Calculated properties

Crystal	System	Method	Remark	d(Ti–O) at the TS (bond formed) [angstrom]	Distance between H and O at the transition state, the shorter of two bonds the reaction forms [angstrom]	TS bond distance H-O, longer of the two bonds formed in the reaction [angstrom]	Transition-state interatomic distance of the O–H bond broken in the reaction, smaller of two values [angstrom]	TS bond length of the longer of the two O–H bonds that are cleaved [angstrom]	Transition-state interatomic distance of the Ti–O bond broken in the reaction, smaller of two values [angstrom]
hydroxylated anatase TiO2(001), with 4.7 terminal OH per nm²	reaction O-Ti(OMe)3* + H2O → O-Ti(OH)(OMe)2* + MeOH (co-reactant's ligand exchange; following O-H* + Ti(OMe)4 → O-Ti(OMe)3* + MeOH; the grafted Ti is bonded to one O and one OH of the surface), 1.28 nm² cell	r2SCAN+rVV10	the saddle covers only a later part of the step	2.04	0.97	1.16	1.24	3.90	2.19